Calculated properties

GW (G0W0@r²SCAN) gives Al$_4$SnO$_7$ (space group Pmn2$_1$, no. 31) a calculated band gap E$_g$ of 6.12 eV.
r2SCAN predicts that YSc4S6 (space group Cmcm) has a density of states at the Fermi level of 0.34 per eV per atom.
r²SCAN shifted to the HSE06 gap gives trolleite (Al$_4$(PO$_4$)$_3$(OH)$_3$) a direct-transition absorption onset at α = 1 × 10⁴ cm⁻¹ of 8.72 eV, a calculated absorption onset energy minus bandgap of 0.96 eV, a direct-transition absorption onset at α = 10 × 10⁴ cm⁻¹ of 9.53 eV, an absorption coefficient at 589 nm from direct transitions of 0.00 per μm and a limiting efficiency of a 0.5-micrometre-thick solar cell based on the direct absorption spectrum of 0.0 %.
r2SCAN predicts that HfZrZn$_2$ (space group P4/mmm, no. 123) has an absolute value of the nuclear quadrupole coupling constant of zirconium of 3.31 MHz, a highest Zr NQR frequency of 0.994 MHz and an electric field gradient (EFG) V$_{zz}$ at zinc nuclei of 0.01 ×10²¹ V/m².